DFT results

Calculations on Rb2VSe3 (C2/m, No. 12) with HSE06 hybrid DFT yield a computed band gap of 2.24 eV.
With HSE06 hybrid DFT, we obtain for Cs6Cu12ScTi2Mo2ReTe8Se12S4 (Pm, No. 6) a computed band gap of 0.49 eV.